formula; symmetry; functional; result
Sc₆Ga₂Al; P6̄2m; r²SCAN; "unscreened Drude plasma energy 2.96 eV; smallest principal value of unscreened ħω_p 1.40 eV; energy of the lowest-lying plasmon 14.07 eV; plasmonic quality factor −ε1/ε2 at 633 nm 0.14; solar-weighted absorptance of an optically thick sample 46 %; visible transmittance T_vis at a film thickness of 10 nm 31 %"
D022 NbPd3; I4/mmm; r²SCAN; "unscreened Drude plasma energy 4.52 eV; smallest principal value of unscreened ħω_p 3.60 eV; energy of the lowest-lying plasmon 9.07 eV; onset of interband transitions 0.30 eV; solar-weighted absorptance of an optically thick sample 43 %; visible transmittance T_vis at a film thickness of 10 nm 14 %"
NiPt₂Te₄; C2/m; r²SCAN; "unscreened Drude plasma energy 3.78 eV; smallest principal value of unscreened ħω_p 3.49 eV; energy of the lowest-lying plasmon 19.05 eV; plasmonic quality factor −ε1/ε2 at 633 nm 0.58; solar-weighted absorptance of an optically thick sample 34 %; visible transmittance T_vis at a film thickness of 10 nm 30 %"
CaY₅Ag₄; P4/mmm; r²SCAN; "unscreened Drude plasma energy 3.36 eV; smallest principal value of unscreened ħω_p 2.14 eV; energy of the lowest-lying plasmon 11.15 eV; plasmonic quality factor −ε1/ε2 at 633 nm 0.79; solar-weighted absorptance of an optically thick sample 39 %; visible transmittance T_vis at a film thickness of 10 nm 51 %"
Hf₂Zr₃P₂Te₄; R3̄m; r2SCAN+rVV10; "unscreened Drude plasma energy 2.07 eV; smallest principal value of unscreened ħω_p 0.88 eV; energy of the lowest-lying plasmon 18.37 eV; solar-weighted absorptance of an optically thick sample 49 %; visible transmittance T_vis at a film thickness of 10 nm 29 %; energy width ΔE of the hyperbolic window 0.00 eV"
Au4InBi; Cmcm; r²SCAN; "unscreened Drude plasma energy 5.02 eV; smallest principal value of unscreened ħω_p 3.87 eV; energy of the lowest-lying plasmon 10.40 eV; plasmonic quality factor −ε1/ε2 at 633 nm 0.75; solar-weighted absorptance of an optically thick sample 26 %; visible transmittance T_vis at a film thickness of 10 nm 21 %"
VWMo; Amm2; r²SCAN; "unscreened Drude plasma energy 6.37 eV; smallest principal value of unscreened ħω_p 5.91 eV; energy of the lowest-lying plasmon 10.96 eV; plasmonic quality factor −ε1/ε2 at 633 nm 0.05; solar-weighted absorptance of an optically thick sample 35 %; visible transmittance T_vis at a film thickness of 10 nm 16 %"
Ba₂Pd₂Au; Immm; r²SCAN; "unscreened Drude plasma energy 3.21 eV; smallest principal value of unscreened ħω_p 2.19 eV; energy of the lowest-lying plasmon 19.71 eV; solar-weighted absorptance of an optically thick sample 53 %; visible transmittance T_vis at a film thickness of 10 nm 41 %; energy width ΔE of the hyperbolic window 0.00 eV"
Ca₃La₃Si₄; Amm2; r²SCAN; "unscreened Drude plasma energy 1.62 eV; smallest principal value of unscreened ħω_p 1.15 eV; energy of the lowest-lying plasmon 12.72 eV; solar-weighted absorptance of an optically thick sample 54 %; visible transmittance T_vis at a film thickness of 10 nm 26 %; energy width ΔE of the hyperbolic window 0.00 eV"
Heusler Pd2HfSn; Fm-3m; r²SCAN; "unscreened Drude plasma energy 4.34 eV; energy of the lowest-lying plasmon 13.27 eV; solar-weighted absorptance of an optically thick sample 50 %; visible transmittance T_vis at a film thickness of 10 nm 29 %; mean imaginary dielectric constant ε₂ due to interband transitions at wavelengths of 800 to 2500 nm 15"
La₂PdPt; R3̄m; r²SCAN; "unscreened Drude plasma energy 4.62 eV; smallest principal value of unscreened ħω_p 4.52 eV; energy of the lowest-lying plasmon 11.02 eV; plasmonic quality factor −ε1/ε2 at 633 nm 1.3; solar-weighted absorptance of an optically thick sample 42 %; visible transmittance T_vis at a film thickness of 10 nm 45 %"
Sr2Mg3AgSn4; P-4m2; r²SCAN; "unscreened Drude plasma energy 4.00 eV; smallest principal value of unscreened ħω_p 1.49 eV; energy of the lowest-lying plasmon 11.66 eV; solar-weighted absorptance of an optically thick sample 43 %; visible transmittance T_vis at a film thickness of 10 nm 26 %; energy width ΔE of the hyperbolic window 0.82 eV"
Sc₅HfAl₄; P4/mmm; r²SCAN; "unscreened Drude plasma energy 3.10 eV; smallest principal value of unscreened ħω_p 1.59 eV; energy of the lowest-lying plasmon 14.63 eV; plasmonic quality factor −ε1/ε2 at 633 nm 0.03; solar-weighted absorptance of an optically thick sample 44 %; visible transmittance T_vis at a film thickness of 10 nm 21 %"
NbWMo; I4mm; r²SCAN; "unscreened Drude plasma energy 7.02 eV; smallest principal value of unscreened ħω_p 6.47 eV; energy of the lowest-lying plasmon 14.78 eV; plasmonic quality factor −ε1/ε2 at 633 nm 0.07; solar-weighted absorptance of an optically thick sample 35 %; visible transmittance T_vis at a film thickness of 10 nm 18 %"
La₃YBi₅; P6₃/mcm; r2SCAN+rVV10; "unscreened Drude plasma energy 3.42 eV; smallest principal value of unscreened ħω_p 2.19 eV; energy of the lowest-lying plasmon 13.15 eV; solar-weighted absorptance of an optically thick sample 50 %; visible transmittance T_vis at a film thickness of 10 nm 22 %; energy width ΔE of the hyperbolic window 0.00 eV"
Ca₆RhAg₅; Cmmm; r²SCAN; "unscreened Drude plasma energy 5.23 eV; smallest principal value of unscreened ħω_p 5.16 eV; energy of the lowest-lying plasmon 10.45 eV; plasmonic quality factor −ε1/ε2 at 633 nm 1.2; solar-weighted absorptance of an optically thick sample 29 %; visible transmittance T_vis at a film thickness of 10 nm 46 %"
SrCaInN; Cmcm; r²SCAN; "unscreened Drude plasma energy 2.54 eV; smallest principal value of unscreened ħω_p 0.60 eV; energy of the lowest-lying plasmon 5.71 eV; solar-weighted absorptance of an optically thick sample 56 %; visible transmittance T_vis at a film thickness of 10 nm 38 %; energy width ΔE of the hyperbolic window 1.01 eV"
La₅Pt₄Au; Immm; r²SCAN; "unscreened Drude plasma energy 4.55 eV; smallest principal value of unscreened ħω_p 4.34 eV; energy of the lowest-lying plasmon 2.53 eV; width of the transparent region above the plasmon frequency 0.00 eV; plasmonic quality factor −ε1/ε2 at 633 nm 1.1; solar-weighted absorptance of an optically thick sample 40 %"
TaNb₃Ga₂B₂; P3m1; r²SCAN; "unscreened Drude plasma energy 3.51 eV; smallest principal value of unscreened ħω_p 3.44 eV; energy of the lowest-lying plasmon 19.94 eV; solar-weighted absorptance of an optically thick sample 49 %; visible transmittance T_vis at a film thickness of 10 nm 26 %; energy width ΔE of the hyperbolic window 0.00 eV"
LaPd₂Ag; Pmmn; r²SCAN; "unscreened Drude plasma energy 4.08 eV; smallest principal value of unscreened ħω_p 2.97 eV; energy of the lowest-lying plasmon 9.71 eV; solar-weighted absorptance of an optically thick sample 46 %; visible transmittance T_vis at a film thickness of 10 nm 34 %; energy width ΔE of the hyperbolic window 0.00 eV"
PdPt₇Bi₂As₂; I4/mmm; r²SCAN; "unscreened Drude plasma energy 4.40 eV; smallest principal value of unscreened ħω_p 2.68 eV; energy of the lowest-lying plasmon 14.25 eV; plasmonic quality factor −ε1/ε2 at 633 nm 0.47; solar-weighted absorptance of an optically thick sample 32 %; visible transmittance T_vis at a film thickness of 10 nm 23 %"
SrCaCu₃; Cmcm; r²SCAN; "unscreened Drude plasma energy 4.63 eV; smallest principal value of unscreened ħω_p 4.04 eV; energy of the lowest-lying plasmon 7.23 eV; plasmonic quality factor −ε1/ε2 at 633 nm 0.62; solar-weighted absorptance of an optically thick sample 36 %; visible transmittance T_vis at a film thickness of 10 nm 41 %"
Ni₆AuZnN₂; Fm3̄m; r²SCAN; "unscreened Drude plasma energy 3.83 eV; energy of the lowest-lying plasmon 14.83 eV; solar-weighted absorptance of an optically thick sample 49 %; visible transmittance T_vis at a film thickness of 10 nm 42 %; mean imaginary dielectric constant ε₂ due to interband transitions at wavelengths of 800 to 2500 nm 27"
Hf₃Ti₇Ga₃Sb₃; P6̄2m; r²SCAN; "unscreened Drude plasma energy 2.15 eV; smallest principal value of unscreened ħω_p 1.86 eV; energy of the lowest-lying plasmon 17.64 eV; solar-weighted absorptance of an optically thick sample 46 %; visible transmittance T_vis at a film thickness of 10 nm 25 %; energy width ΔE of the hyperbolic window 0.00 eV"
TiMnCo₂Ir₂In₂; P4̄m2; r²SCAN; "unscreened Drude plasma energy 2.84 eV; smallest principal value of unscreened ħω_p 2.10 eV; energy of the lowest-lying plasmon 14.16 eV; solar-weighted absorptance of an optically thick sample 47 %; visible transmittance T_vis at a film thickness of 10 nm 16 %; energy width ΔE of the hyperbolic window 0.00 eV"
HfPd₂Au₄; C2/m; r²SCAN; "unscreened Drude plasma energy 3.61 eV; smallest principal value of unscreened ħω_p 2.74 eV; plasmonic quality factor −ε1/ε2 at 633 nm 0.04; solar-weighted absorptance of an optically thick sample 41 %; visible transmittance T_vis at a film thickness of 10 nm 20 %; energy width ΔE of the hyperbolic window 0.00 eV"
ScSb₂; Pnma; r²SCAN; "unscreened Drude plasma energy 3.46 eV; smallest principal value of unscreened ħω_p 2.31 eV; energy of the lowest-lying plasmon 15.79 eV; solar-weighted absorptance of an optically thick sample 44 %; visible transmittance T_vis at a film thickness of 10 nm 15 %; energy width ΔE of the hyperbolic window 0.00 eV"
RhPt₂Ag; P4/mmm; r²SCAN; "unscreened Drude plasma energy 6.27 eV; smallest principal value of unscreened ħω_p 5.19 eV; plasmonic quality factor −ε1/ε2 at 633 nm 0.68; solar-weighted absorptance of an optically thick sample 27 %; visible transmittance T_vis at a film thickness of 10 nm 18 %; energy width ΔE of the hyperbolic window 0.00 eV"
Sc3RhPtGa3Ge; P-6; r²SCAN; "unscreened Drude plasma energy 3.48 eV; smallest principal value of unscreened ħω_p 2.73 eV; energy of the lowest-lying plasmon 15.00 eV; solar-weighted absorptance of an optically thick sample 47 %; visible transmittance T_vis at a film thickness of 10 nm 22 %; energy width ΔE of the hyperbolic window 0.00 eV"
SrIrCuGa; R3m; r²SCAN; "unscreened Drude plasma energy 4.60 eV; smallest principal value of unscreened ħω_p 2.51 eV; energy of the lowest-lying plasmon 12.36 eV; plasmonic quality factor −ε1/ε2 at 633 nm 0.51; solar-weighted absorptance of an optically thick sample 42 %; visible transmittance T_vis at a film thickness of 10 nm 38 %"
Ti₄GeAsN₂; P6̄m2; r²SCAN; "unscreened Drude plasma energy 4.13 eV; smallest principal value of unscreened ħω_p 2.76 eV; energy of the lowest-lying plasmon 16.46 eV; solar-weighted absorptance of an optically thick sample 41 %; visible transmittance T_vis at a film thickness of 10 nm 22 %; energy width ΔE of the hyperbolic window 0.00 eV"
CsPb₂F₇; Cmmm; r²SCAN; "unscreened Drude plasma energy 2.43 eV; smallest principal value of unscreened ħω_p 1.59 eV; energy of the lowest-lying plasmon 2.02 eV; onset of interband transitions 4.64 eV; width of the transparent region above the plasmon frequency 2.62 eV; solar-weighted absorptance of an optically thick sample 68 %"